Calculated properties

* L12 CrPt3 [Pm-3m], Ag_Cr defect, substituted fraction x = 1/8: PET-OMat-S (machine-learned potential) substitutional energy 1.0 eV
* LaHfAs2 [R-3m]: PET-OMat-S (machine-learned potential) G_VRH 49.87 GPa, E_VRH 126.9 GPa, second-order elastic constant C11 153.5 GPa, second-order elastic constant C12 49.54 GPa, second-order elastic constant C13 72.86 GPa, second-order elastic constant C33 137.4 GPa
* half-Heusler LiZnAs [F-43m]: r2SCAN atomic volume 17 Å3/atom
* YSi2 [P6/mmm], (10-11) surface plane, thickness t = 15.7 Å: LDA density of states within about 0.2 eV of the Fermi energy 0.525 states/eV per atom
* Cd2ZnSeTe2 [P3m1], Sb_Se defect (next to 3 Cd and 1 Zn), substituted fraction x = 1/6: r2SCAN (remark: doubtful: the moment doesn't fit the electron count, so bands are partly filled on this k-mesh) total spin moment ms of the cell 0.555 μB, largest local spin magnetic moment μ_spin 0.099 μB
* Nb5Si3 [Fmmm], Ir_Nb defect (site 1 of 3), substituted fraction x = 1/20: PBEsol substitutional energy 0.3 eV
* ordered CdTe0.25Se0.5S0.25 [Cm]: mBJ hole conductivity effective mass (directional harmonic mean) 0.481 m_0
* AuIn4Sb [R-3m]: HSE12s calculated bandgap 0.0 eV
* Pd4Ag [R-3m]: HSE06 density of states within about 0.4 eV of the Fermi energy 1.000 states/eV per atom
* Zr2Ni2Ag [P4/mbm]: PBEsol density of states within about 0.4 eV of the Fermi energy 0.753 states/eV per atom
* TaO [Pm-3m], Sb substituting for Ta, 1 in 12: r2SCAN (remark: doubtful) substitutional energy 4.3 eV
* Sn2BiSbTe5 [Cm], (010) surface plane, thickness t = 9.3 Å: r2SCAN average distance from each atom to its closest neighbor 2.932 Å, film thickness (nucleus to nucleus) 6.893 Å, separation of the closest pair of atoms 2.799 Å
* WCo5Pt6 [Cmmm], (010) surface plane, thickness t = 17.0 Å: r2SCAN vacuum work function 4.8 eV
* Ti2CoZn [P4/mmm]: PBEsol B0 155 GPa
* Ni4AgIn [F-43m], Au substituting for Ni, 1 in 16: r2SCAN (remark: not the ground state; doubtful) density of states within about 0.4 eV of the Fermi energy 0.977 states/eV per atom
* ordered Hf0.75Zr0.25S0.5Se1.5 [Pm], 2D form, 1 ML: rVV10 hole conductivity effective mass (directional harmonic mean) 0.195 m_0
* Sn5Ge3Si4 [Pm], P_Sn defect (site 5 of 5), substituted fraction x = 1/10: HSE06 density of states within about 0.4 eV of the Fermi energy 0.150 states/eV per atom
* YIrZn [Cmcm], neutral Y-on-Zn antisite, 36-atom cell: r2SCAN density of states within about 0.4 eV of the Fermi energy 0.454 states/eV per atom
* Y8SbTe4Se3 [R-3m]: r²SCAN+rVV10 density of states within about 0.4 eV of the Fermi energy 0.432 states/eV per atom
* Ba2Au3CuAs4 [C222], Ag substituting for Au (5-fold site), 1 in 9: HSE06 density of states within about 0.4 eV of the Fermi energy 0.300 states/eV per atom
* GeBiSbTe4 [C2/m]: rev-vdW-DF2 atomic volume 32 Å3/atom
* Ga2GeO5 [Pnnm], B_Ga defect (5-fold site), substituted fraction x = 1/8: MACE-MPA-0 (machine-learned potential) substitutional energy 0.6 eV
* Y6Cu4AgAu [I4/mmm]: PET-MAD-S 1.6 (machine-learned potential) atomic volume 22 Å3/atom
* MnWO4 [P-1], Mn_W^{×} defect, supercell of 36 atoms: HISS total spin moment ms of the cell 3 μB, largest local spin magnetic moment μ_spin 4.472 μB
* TaS2 [R-3m], Sc substituting for Ta, 8.33% Sc: vdW-DF3-opt1 (remark: doubtful: the cells may differ in a second way, such as a distortion that only some of them made, so their differences needn't come from the stated change) density of states within about 0.4 eV of the Fermi energy 0.344 states/eV per atom
* Ba3SnO [Imma], neutral O vacancy, 30-atom cell, from the pure elements: MS-B86bl (remark: doubtful: it includes the strain energy of another functional's geometry) ΔEf 5.9 eV
* Ti2Sn [P63/mmc], Bi_Ti defect (11-fold site), substituted fraction x = 1/24: vdW-DF3-opt2 density of states within about 0.4 eV of the Fermi energy 0.993 states/eV per atom
* La6PtSe3S2 [P-1], Pt_S^{×} defect, supercell size: 36 atoms, reference: pure elements: PET-MAD-S 1.6 (machine-learned potential) ΔEf 2.2 eV
* Mn6Ge2P [P-62m], Mn_Ge^{×} defect, supercell size: 27 atoms, reference: pure elements: PBEsol (remark: doubtful: it relaxed to a cell whose proportions differ from the given one's by over 8%) ΔEf 1.3 eV
* ScRhGe [P-62m]: SevenNet-l3i5 (machine-learned potential) atomic volume 17 Å3/atom
* YSc7 [Fm-3m], Vac_Y^{×} defect, yttrium-rich, 32 atoms/cell: LDA (remark: doubtful: it includes the strain energy of another functional's geometry) ΔEf 2.4 eV
* PdSO4 [C2/c], As_O defect (site 2 of 2), substituted fraction x = 1/32: MACE-MPA-0 (machine-learned potential) substitutional energy 3.0 eV